Simulation summary

ordered FeAl1.5Ga0.5 [C2, monoclinic] by HLE17 → theoretical band gap 0.00 eV
In2Al2PN3 [P3m1, trigonal] by HSE12+SOC → theoretical band gap 0.00 eV
AsSeCl [P3m1, trigonal] by PBEsol+D3 → theoretical band gap 1.00 eV
WGa [Cmcm, orthorhombic] by mBEEF → theoretical band gap 0.00 eV